{"formula": "Sc5Mg3", "sg": "P4/mmm", "xc": "r²SCAN", "mean Bader basin volume (Sc) [Å³]": 20.2, "mean Bader basin volume (Mg) [Å³]": 27.6}